compound  space group  method  shear modulus G [GPa]  Young's modulus [GPa]  negative ratio of transverse to axial strain  volumetric mass density [g/cc]  bulk modulus (K) [GPa]  elastic anisotropy (universal index)  expt.
C2Hf4PSn  P-6m2  r2SCAN  116  282  0.22  11.3  165  0.01  -
Ge5La8P  I-4  r2SCAN  28.6  72.9  0.28  6.15  54.0  0.10  -
Sc8AsP3Se4  R-3m  r2SCAN  62.9  154  0.22  4.41  91.9  0.36  -
iron rhodium oxide FeRhO4  P21/c  r²SCAN+U  86.4  226  0.31  6.00  188  2.2  -
InGa2As3  Cc  r²SCAN+rVV10  39.9  100  0.26  5.47  69.2  0.53  -
La2Ru2Si  C2/c  r2SCAN  23.3  64.4  0.38  7.81  80.7  1.8  -
W2Ni8Pt  C2/m  r2SCAN  102  269  0.32  13.2  248  1.2  -
CrMn2CuN  P-4m2  r2SCAN  82.6  204  0.24  6.56  129  0.16  -
ClCo2O4P  C2/c  r²SCAN+U  39.8  106  0.33  3.94  99.4  0.23  density 3.92 g/cm³ (single crystal)
intermetallic Zr4CoNi3  Pmm2  r2SCAN  34.4  95.6  0.39  7.57  142  5.9  -
Ca4As2S  I-42d  r2SCAN  29.2  72.8  0.24  3.30  47.2  0.36  -
tantalum niobium oxide TaNb2O6  P42/mnm  r2SCAN  106  277  0.31  7.19  243  2.2  -
intermetallic ZrIr5Al4  P4/mmm  r2SCAN  126  321  0.28  13.5  243  0.03  -
intermetallic TaPd5Zn  P4/mmm  r2SCAN  75.9  198  0.31  11.8  170  0.46  -
Ba3F3Se  R-3  r²SCAN+rVV10  21.1  54.2  0.28  4.72  41.4  0.15  -
CaScSn6  P4/mmm  r2SCAN  21.5  57.3  0.33  6.52  56.7  0.64  -
La5SbSe4  Immm  r²SCAN+rVV10  36.1  92.5  0.28  6.38  70.9  2.6  -
Ca2TiTaN4  P2/m  r2SCAN  153  366  0.20  6.43  202  0.03  -
francium silver aluminum fluoride Fr2AgAlF6  Fm-3m  r2SCAN  7.0  20.2  0.43  6.74  50.4  27  -
RbVBP2O8(OH)  P21/c  r²SCAN+U  30.5  74.8  0.23  3.15  37.8  2.4  -
lithium barium technetium hydride LiBa2TcH6  P-3m1  r2SCAN  23.5  58.9  0.25  4.80  39.1  1.3  -
cobalt indium tantalum sulfide CoInTaS3  P21/m  r2SCAN  25.0  61.9  0.24  6.15  31.7  2.8  -
tetragonal yttrium disilicide  -  r2SCAN  19.9  55.8  0.40  4.19  92.4  2.1  density 4.39 g/cm³ (tetragonal, theoretical density)
scandium indium oxide ScInO3  R-3  r2SCAN  77.4  204  0.31  5.65  181  0.12  -